Task: estimate the DFT (r2SCAN) result for PtRhSr₄ (C2/c).
Answer: second-order elastic constant C11 61.5 GPa, second-order elastic constant C12 15.1 GPa, second-order elastic constant C13 19.4 GPa, second-order elastic constant C22 54.5 GPa, second-order elastic constant C23 20.1 GPa and second-order elastic constant C33 62.7 GPa

Q: What does DFT (r2SCAN) give for Ru₃CoHf₄ (Pmmm)?
A: The second-order elastic constant C11 is 368 GPa, the second-order elastic constant C12 is 111 GPa, the second-order elastic constant C13 is 110 GPa, the second-order elastic constant C22 is 318 GPa, the second-order elastic constant C23 is 142 GPa and the second-order elastic constant C33 is 313 GPa.

Q: What does DFT (r2SCAN) give for AlPd₄Sc₂La (R3̄m)?
A: The second-order elastic constant C11 is 149 GPa, the second-order elastic constant C12 is 75.7 GPa, the second-order elastic constant C13 is 68.4 GPa, the second-order elastic constant C33 is 83.1 GPa, the second-order elastic constant C44 is 31.7 GPa and the second-order elastic constant C14 is 2.4 GPa.

Q: What does DFT (r2SCAN) give for K₂Pt(H₂O₂)(CN)₄ (C2/c)?
A: The second-order elastic constant C44 is 6.3 GPa, the second-order elastic constant C55 is 8.4 GPa, the second-order elastic constant C66 is 8.4 GPa, the second-order elastic constant C15 is 1.1 GPa, the second-order elastic constant C25 is -2.9 GPa and the second-order elastic constant C35 is -1.7 GPa.